Fe2Rh5Ge (201) in No. 55 | r²SCAN | surface energy σ: 2.06 J/m^2
monoclinic CaC2-III (111) | r²SCAN+rVV10 | ionization potential: 5.40 eV
Hf4Sn2CN in No. 164, neutral V_N center | r²SCAN | change in net spin moment caused by a single vacancy: 0.00 μ_B
As2TeSe2 in No. 14 | r²SCAN | crystallographic density Dx: 4.88 g/cm³ | ΔE vs. competing phases: -3 meV atom⁻¹ | atomisation energy per atom: 2.71 eV per atom
Nd2IrCu in No. 11, neutral V_Cu center | r²SCAN (remark: 4f moments left out) | change in net spin moment caused by a single vacancy: 0.00 μ_B
TiWNi6 in No. 123 | r²SCAN | G: 105 GPa | Young's modulus E: 276 GPa
Zr3InC2 MAX phase | r²SCAN | compression modulus: 147 GPa
KNaGdTaO5 in No. 129 | r²SCAN (remark: the magnetic order is undecided) | maximum atomic magnetic moment μ_max: 6.90 μ_B | volume magnetization μ0M: 0.62 T | lowest energy among non-FM spin configurations, referenced to FM: 0.0 meV per magnetic atom
Ba24Pt3Ti20GeO72 in No. 156 | r²SCAN | theoretical bandgap energy: 2.29 eV
LiVP4O12·6H2O in P-1 | HSE | theoretical bandgap energy: 3.80 eV
Nb6FeRh (211) in No. 200 | r²SCAN+rVV10 | surface energy σ: 2.88 J/m^2
LiMg2Ag2 in I4/mmm, (103) surface | r²SCAN | E_vac − EF: 3.55 eV